Calculated properties

With PBEsol on HSE06 geometries, we obtain for a vacancy–Cl defect pair (V(O)–Cl(O)) in monoclinic ZrO₂ (No. 14) (charge -2, spin 1/2, on the O site with 4 Zr at a mean 2.21 Å and the O site with 3 Zr at a mean 2.09 Å, about C1 symmetry, nucleus: Zr with 7 O at 2.06 to 2.25 Å, 3.44 Å from the atom with the most spin) (remark: hardly checked against measurements for such a metal; the orbital term is left out, and may be large; the isotropic part lacks core polarization) a b(⁹¹Zr) (axial hf coupling, A∥ = a + 2b) of 0.30 MHz.